DFT results

formula  system  theory  remark  result
H-terminated Si(100)-(2×1), one H per surface dimer atom  reaction Ru(C6H6)(chd) → Ru(C6H6)* + chd (Ru(C6H6)(chd) = (benzene)(1,3-cyclohexadiene)ruthenium), A = 1.18 nm² per cell  HSE06-D3(BJ)//r2SCAN+rVV10  r2SCAN+rVV10 missed its lab check on barriers; a lower path may exist; from a constrained structure, not a true saddle; the products lie above the transition state  activation energy Ea referenced to the adsorbed state 1.60 eV; ETS − E(separated reactants) 0.89 eV
amorphous SiO2 with 4.1 OH/nm²  reaction O-H* + Mo(PhEt)2 → O-Mo(PhEt)(PhEt·H)* (Mo(PhEt)2 = bis(ethylbenzene)molybdenum), A = 1.45 nm² per cell  HSE06-D3(BJ)//r2SCAN+rVV10  r2SCAN+rVV10 missed its lab check on barriers; a lower path may exist; an approximate top, which may be no true saddle; one patch of a glass that a learned potential made; the slab has a lower form  activation energy Ea referenced to the adsorbed state 1.23 eV; ETS − E(separated reactants) -0.09 eV
bare Pt(111)  reaction Hf(NMe2)4 → C8H23HfN4* + H* (by C-H scission; Hf(NMe2)4 = tetrakis(dimethylamido)hafnium), 1.07 nm² cell  RPBE//r2SCAN+rVV10  r2SCAN+rVV10 missed its lab check on barriers; its electronic state is in doubt  activation energy Ea referenced to the adsorbed state 0.79 eV; ETS − E(separated reactants) 0.59 eV
clean Si(001)-2x1, Ge top layer  reaction Si (adatom) + Ge (top layer) → Si (top layer) + Ge (adatom) (an adatom's exchange into the top layer), A = 2.36 nm² per surface cell  rev-vdW-DF2//r2SCAN+rVV10  not checked against measurements  activation energy Ea 0.78 eV; backward reaction barrier 0.87 eV
amorphous HfO2 with 6.7 OH per nm²  reaction O-[C4H12NSi]* + Hf(OtBu)4 → O-Hf(OtBu)3* + [C4H12NSi]OtBu (Hf(OtBu)4 = tetrakis(tert-butoxo)hafnium) at a full inhibitor layer of bis(dimethylamino)dimethylsilane (bound by SiMe2(NMe2)2 + H* → SiC4H12N* + C2H7N; 1.7 per nm²), less one molecule per cell,, 1.19 nm² cell  rev-vdW-DF2//r2SCAN+rVV10  not checked against measurements; crowded by its periodic images; from a constrained structure, not a true saddle; one patch of a glass that a learned potential made  activation energy Ea referenced to the adsorbed state 1.41 eV
otherwise H-covered Si(001)-2×1  reaction Cl* + H* → HCl(g) (recombinative desorption) at neighbouring atoms of two dimers in one row (Si-Cl and Sn-H), 2.36 nm² cell  rev-vdW-DF2//r2SCAN+rVV10  r2SCAN+rVV10 missed its lab check on barriers; the saddle may be that of another motion  activation energy Ea 1.93 eV; barrier for the back reaction of the adsorbed products 0.03 eV; maximum uphill energy along the full pathway through desorption, from any state to any later one 2.21 eV
AlN(10-10) with adsorbed NH2 (one per top Al) and H (one per top N)  reaction N-AlEt2* + N2H4 → N-AlEt(NHNH2)* + C2H6 (co-reactant's ligand exchange; following N-H* + AlEt3 → N-AlEt2* + C2H6; the grafted Al is bonded to one N and one NH2 of the surface), A = 0.93 nm² per surface cell  ωB97M-V//r2SCAN+rVV10  r2SCAN+rVV10 missed its lab check on barriers  Ea (relative to the adsorbed state) 1.65 eV; saddle-point energy relative to the separated reactants 1.12 eV; barrier for the back reaction of the adsorbed products 2.18 eV
otherwise clean Ge(001)-2×1  reaction In(CH3)2* → InCH3* + CH3* (decomposition of an adsorbed fragment; the group's CH3 moves to a surface Ge atom that is bonded to its site, and its In atom bonds to a surface Ge atom that is two bonds from its site) at neighbouring atoms of two dimers in one row (Ge-In(CH3)2 and Ge-CH3), 2.56 nm² cell  HSE06-D3(BJ)//r2SCAN+rVV10  r2SCAN+rVV10 missed its lab check on barriers; a lower path may exist; the surface rearranged as it relaxed  activation energy Ea 0.77 eV; backward reaction barrier 1.72 eV
amorphous Al2O3 with 7.2 OH/nm²  reaction O-H* + AlMe2(OiPr) → O-AlMe(OiPr)* + CH4 (AlMe2(OiPr) = isopropoxodimethylaluminium), A = 1.11 nm² per cell  optB88-vdW//r2SCAN+rVV10  r2SCAN+rVV10 missed its lab check on barriers; includes a surface proton's move; one patch of a glass that a learned potential made; the slab has a lower form  activation energy Ea referenced to the adsorbed state 0.77 eV
W (110), bare  reaction MoO2(acac)2 → MoO2(acac)* + acac* (MoO2(acac)2 = bis(acetylacetonato)dioxomolybdenum), A = 1.48 nm² per cell  rev-vdW-DF2//r2SCAN+rVV10  r2SCAN+rVV10 missed its lab check on barriers; a higher saddle may lie on the way; other bonds change too; the adsorbed molecule has a nearly broken bond  activation energy Ea referenced to the adsorbed state 0.56 eV
bare TiN(100)  reaction Mo(cht)(CO)3 → C10H7MoO3* + H* (by C-H scission, on the surface's metal atoms; Mo(cht)(CO)3 = tricarbonyl(cycloheptatriene)molybdenum), 1.16 nm² cell  optB88-vdW//r2SCAN+rVV10  r2SCAN+rVV10 missed its lab check on barriers; the adsorbed molecule has a nearly broken bond  activation energy Ea referenced to the adsorbed state 1.64 eV
Ru (0001), bare  reaction Al(iBu)3 → C12H26Al* + H* (by C-H scission; Al(iBu)3 = triisobutylaluminium), A = 1.57 nm² per cell  optB88-vdW//r2SCAN+rVV10  r2SCAN+rVV10 missed its lab check on barriers; a lower path may exist  activation energy Ea referenced to the adsorbed state 0.54 eV; ETS − E(separated reactants) -2.07 eV